compound; space group; system; theory; remark; result
BaCaO6Zr2; P4/mmm; at 6 GPa; PBE; -; volumetric change -3.593 %
ordered NaCl0.8Br0.2; R-3m; (0001) plane strained biaxially by -2.25%; PBEsol; -; theoretical band gap 4.09 eV
As3ClI2Sn6; C2/m; at 0.5 GPa; PBE; -; "cell length a 7.454 Å; lattice parameter b 12.93 Å; c-axis lattice parameter 7.906 Å; volumetric mass density 5.634 g/cc; mean nearest-neighbour distance 3.013 Å"
CuGaO8W2; P2; -2% uniaxial strain parallel to [100]; PBE; -; "E_strain 2.446 meV/atom; uniaxial tensile stress (negative in compression) -3.296 GPa"
Cd3SSi; P3m1; -; revPBE; -; V/N 22.6 Å^3/atom
HfO8SiSn2; P3m1; -; r2SCAN; -; directional harmonic mean hole mass ⟨1/m_h*⟩⁻¹ 3.166 m_0
FeNi2Rh; Pmm2; -; PBE; -; V/N 12.1 Å^3/atom
Sr2FeCoO6; P4/mmm; -; PBE; doubtful: it includes the strain energy of another functional's geometry; ΔE_f -2.05 eV/atom
GeO6SiSn; P1; (001) biaxial strain, ε_∥ = -4.5%, ε_⊥ = 0; r2SCAN; -; mean in-plane stress (negative in compression) -3.939 GPa
Al2Gd5Ni2; Pbam; -; PBE+U; -; V/N 23.6 Å^3/atom
AgC2ZnZr; I-4m2; -; PBEsol; -; DOS near E_F (about ±0.2 eV) 0.420 states/eV per atom
ordered Sn0.25Ge0.75O2; C2; cell parameters taken from SnSi3O8; PBEsol; -; theoretical smallest direct gap 2.745 eV